Computed values

crystal & symmetry & system & method & result & observed \\
\hline
AlBN2 & Pm & +1.2% biaxial strain in the (100) plane & r2SCAN+rVV10 & calculated smallest direct gap 3.625 eV & - \\
Tl2HgSiSe4 & I-42m & - & HSE06 hybrid DFT & calculated smallest direct gap 1.470 eV & - \\
GaSiP & R3m & - & DFT (PBEsol) & elastic Debye temperature 479.9 K & - \\
Cd4S3O & Cm & - & DFT (PBEsol) & transverse speed of sound in a polycrystal 1.743 km/s; elastic Debye temperature 208.1 K & - \\
MgZnO$_{2}$ & I4$_{1}$/amd & under an applied pressure of 2.5 GPa & rigid-ion Morse (force field) & volume 9 Å³ per atom & - \\
pyrite FeS2 & Pa-3 & at 15 GPa & DFT (PBEsol) & lowest optical phonon at the zone centre (negative if imaginary) 238.6 cm⁻¹; mean lattice thermal conductivity at 300 K 81.76 W/(m K); mean lattice thermal conductivity at 300 K with a single isotope of each element 90.25 W/(m K) & FeS2 (pyrite, Pa-3) at ambient pressure: thermal conductivity 37.9 W/(m K) (273 K) \\
HfPdCu$_{4}$ & F-43m & - & DFT-LDA & formation energy -0.4 eV per atom & - \\
Zn$_{2}$GeSiSb$_{4}$ & I-4 & - & PBEsol+SOC & calculated band gap 0.0 eV & - \\